Simulation summary

When a Mg atom occupying a Mo lattice site (Mg<sub>Mo</sub>) in rhombohedral MoS<sub>2</sub> is calculated with DD-RSH-CAM, the q<sub>max</sub> (stable charge states) is 0.00 e.

When an Y atom occupying a Ge lattice site (Y<sub>Ge</sub>) in zinc-blende Ge<sub>0.5</sub>Si<sub>0.5</sub> is calculated with HSE (remark: not checked against measurements), the q<sub>max</sub> (stable charge states) is 1 e and the lowest value of q among the stable charge states is -1 e.

When a Cu atom occupying a Zr lattice site (Cu<sub>Zr</sub>) in ordered Hf<sub>0.5</sub>Zr<sub>0.5</sub>O<sub>2</sub> (No. 4) (alloy with ordered site occupancies) is calculated with HSE (remark: the carriers may be the host's own; a charge may not be stable; a further charge may be stable; this method missed its lab check), the q<sub>max</sub> (stable charge states) is 3 e.

We ran HSE on a F atom occupying a Se lattice site (F<sub>Se</sub>) in gamma-InSe (at the 3a Wyckoff position with 3 In nearest neighbours, average distance 2.65 Å) (remark: a further charge may be stable; this method missed its lab check) and found that its q<sub>max</sub> (stable charge states) is 1 e and its lowest value of q among the stable charge states is -1 e.

We ran r2SCAN with HSE06 band edges on an As atom occupying an O lattice site (As<sub>O</sub>) in quartz (SiO<sub>2</sub>) (No. 154) (remark: the carriers may be the host's own; a charge may not be stable; this method missed its lab check) and found that its q<sub>max</sub> (stable charge states) is 4 e.

We ran r2SCAN with HSE06 band edges on a Si atom occupying a Ga lattice site (Si<sub>Ga</sub>) in zinc-blende GaP (remark: this method missed its lab check) and found that its q<sub>max</sub> (stable charge states) is 1 e and its lowest value of q among the stable charge states is 0.00 e.

When a K atom occupying an Al lattice site (K<sub>Al</sub>) in alpha-Al<sub>2</sub>O<sub>3</sub> (No. 167) is calculated with r2SCAN with HSE06 band edges (remark: a further charge may be stable), the q<sub>max</sub> (stable charge states) is 0.00 e and the lowest value of q among the stable charge states is -2 e.

When vanadium (V, which isn't a vacancy) on Si's site in diamond cubic Si (Fd-3m) is calculated with r2SCAN with HSE06 band edges (remark: this method missed its lab check), the q<sub>max</sub> (stable charge states) is 0.00 e and the lowest value of q among the stable charge states is -1 e.

When an In atom occupying a Zr lattice site (In<sub>Zr</sub>) in zircon (ZrSiO<sub>4</sub>) is calculated with HSE (remark: a lower state may be missing; a further charge may be stable; not checked against measurements), the q<sub>max</sub> (stable charge states) is 1 e and the lowest value of q among the stable charge states is -1 e.

We ran r2SCAN with HSE06 band edges on a C atom occupying an O lattice site (C<sub>O</sub>) in tetragonal GeO<sub>2</sub> (remark: a further charge may be stable) and found that its q<sub>max</sub> (stable charge states) is 0.00 e and its lowest value of q among the stable charge states is -1 e.

When interstitial H in Al7BN8 (Cm) (an ordered alloy) is calculated with HSE (remark: a lower state may be missing), the q<sub>max</sub> (stable charge states) is 1 e and the lowest value of q among the stable charge states is -1 e.

When a W atom occupying an Al lattice site (W<sub>Al</sub>) in YAl<sub>3</sub>N<sub>4</sub> (No. 8) (ordered-alloy cell, site 2a, N coordination number 4, mean interatomic distance to these N atoms 1.96 Å) is calculated with r2SCAN with HSE06 band edges, the q<sub>max</sub> (stable charge states) is 3 e and the lowest value of q among the stable charge states is -1 e.